compound & space group & case & functional & remark & result \\
\hline
NiI2 adsorbed on Ni/Si-terminated NiSi(010) (axes b < a < c) & - & - & detailed balance with unit sticking on optB88-vdW//rev-vdW-DF2 & the same calculation in rev-vdW-DF2 missed its lab check on binding energies & log10 of the desorption rate constant in s⁻¹ at 200 °C -27.6; log10 of the desorption rate constant in s⁻¹ at 300 °C -19.7; log10 of the desorption rate constant in s⁻¹ at 400 °C -14.2 \\
homogeneous gas-phase protolytic reaction between SiHCl₂NH₂ and NH₃ producing SiCl₂(NH₂)₂ and H₂ & - & - & transition-state theory with Eckart tunneling on ωB97M-V//ωB97X-D3(BJ) & this method missed its lab check on rates & log₁₀ of the rate coefficient in cm³ molecule⁻¹ s⁻¹ at 100 °C in the high-pressure limit -31.8; log₁₀ of the rate coefficient in cm³ molecule⁻¹ s⁻¹ at 200 °C in the high-pressure limit -28.3; log₁₀ of the rate coefficient in cm³ molecule⁻¹ s⁻¹ at 300 °C in the high-pressure limit -25.9; log₁₀ of the rate coefficient in cm³ molecule⁻¹ s⁻¹ at 400 °C in the high-pressure limit -24.1 \\
reaction Ru(Me-amd)2(CO)2* + O* → Ru(CH3NC(CH3)NCH2)(Me-amd)(CO)2* + OH* on Ru(0001) precovered with 7.5 O per nm² & - & 1.59 nm² cell, Me-amd: N,N'-dimethylacetamidinate & rev-vdW-DF2 & - & carbon-hydrogen distance in the activated complex (bond being broken) 1.32 angstrom; H-O bond length in the transition state (forming bond) 1.37 angstrom; magnitude of the TS imaginary frequency with the slab atoms held fixed 1389 cm⁻¹; net adsorbate charge at the transition state from Bader analysis -1.15 e; ZPE correction to Ea,fwd -0.12 eV \\
Rh & Fm-3m & cleavage through a sheet of Mo on Rh sites in the (111) plane, 4.0 Mo per nm² or 1 per 4 primitive cells of the plane, neutral cell, cut between atomic planes 2.19 Å apart & RPBE on rescaled r2SCAN geometries & not checked against measurements; may be of another magnetic state & change in unrelaxed cleavage energy per Mo atom with respect to the pristine crystal 0.62 eV; ideal cleavage strength (rigid separation, estimated at the opening where the r2SCAN stress peaks) 31.6 GPa; relative change in peak traction compared with the pure crystal, estimated at the r2SCAN peak opening 6.1 % \\
gaseous ZnMe(SMe) & - & name: (methanethiolato)(methyl)zinc & G0W0@ωB97X-D3(BJ)//ωB97X-D3(BJ) & not checked against measurements & negative of the energy of occupied level 8 relative to vacuum, counted from the highest, degenerate levels grouped 16.8 eV; negative of the energy of occupied level 9 relative to vacuum, counted from the highest, degenerate levels grouped 17.1 eV; negative of the energy of occupied level 10 relative to vacuum, counted from the highest, degenerate levels grouped 20.0 eV; negative of the energy of occupied level 11 relative to vacuum, counted from the highest, degenerate levels grouped 22.1 eV; negative of the energy of occupied level 12 relative to vacuum, counted from the highest, degenerate levels grouped 23.8 eV \\
V_O defect in the interface region of a-La₂O₃ on a-HfO₂ & - & 3.2 Å deep in the a-HfO₂ layer measured from interface 2, bonded to 3 Hf & HISS & one site in one model; a metastable level in HSE06; the same calculation in HSE06 missed its lab check & +1/0 CTL referenced to the VBM of amorphous La₂O₃ 3.97 eV \\
monoclinic zirconium(IV) oxide & P2₁/c, #14 & As dopant on an O site, 3-coordinate O site, mean O–Zr bond length 2.09 Å, spin-only moments 1 μB (charge 0) and 0 μB (charge -1) & HSE06 & it has rearranged away from the named sites; one charge is never the lowest (negative U); such energies were too low in their lab check & Eem^vert (e⁻ capture, initial q = 0) 0.99 eV; vertical optical ionization energy, electron to the conduction band, initial charge state -1 2.79 eV \\
amorphous In-Ga-Zn oxide (In:Ga:Zn = 5:1:6) & - & O atom (bonded to 1 In and 3 Zn; 2.96 Å from the defect) at an O vacancy (charge 0; the missing O was bonded to 2 In and 2 Zn; nearest metals In at 1.6 Å, In at 1.9 Å, Zn at 2.3 Å, Zn at 2.7 Å and Zn at 2.9 Å) & LAK on r2SCAN geometries & such values missed their lab check; a learned potential made the glass & ¹⁷O C_Q -1.65 MHz \\